Simulation summary

formula; system; method; remark; desorption energy of the etch product [eV]
fluorinated α-phase Al2O3(0001) with 15.3 F per square nanometre; reaction AlBr3* → Al vacancy + AlBr3(g) at a top Al atom (originally bonded to 3 O and 3 F), A = 1.37 nm² per surface cell; r2SCAN+rVV10; not checked against measurements; 1.01
α-AlF3(01-12) at its fivefold-coordinated site; reaction AlI* + 2 F* → Al vacancy + AlF2I(g) at a top Al atom (originally bonded to 5 F), A = 1.92 nm² per surface cell; HSE06-D3(BJ)//r2SCAN+rVV10; "not checked against measurements; a state may be metastable"; 4.50
amorphous HfO2 with 6.7 F/nm²; reaction Hf(CH3)4* → Hf vacancy + Hf(CH3)4(g) at a top Hf atom (originally bonded to 5 F and 1 O), A = 1.19 nm² per surface cell; RPBE//r2SCAN+rVV10; "not checked against measurements; a state may be metastable; one patch of a glass that a learned potential made; the surface is metastable, as it has a lower form"; -0.37